DFT results

## diamond (carbon), substitutional mercury (HgC), charge 0, spin 1, about C2v symmetry, nucleus: C with 3 C at 1.47 to 1.51 Å and 1 Hg at 1.91 Å, 3.14 Å from the atom with the most spin, mean of 2 alike
HSE06 hybrid DFT results
smallest-magnitude principal component of the carbon-13 HFC tensor: -1.43 MHz
intermediate-magnitude principal value of the ¹³C hyperfine tensor: -2.91 MHz
¹³C hyperfine principal value A_zz (largest in magnitude): 21.8 MHz
core-polarization correction to the ¹³C Fermi-contact hyperfine coupling: -10.1 MHz